Q: What does r²SCAN give for orthorhombic PbPdO₂ (space group Imma, no. 74) (remark: without LO-TO splitting)?
A: The highest optical phonon frequency at Γ is 553 cm^-1.

Q: What does r²SCAN give for trigonal CaMn₂As₂ (space group P3̄m1, no. 164) (remark: without LO-TO splitting)?
A: The highest optical phonon frequency at Γ is 240 cm^-1.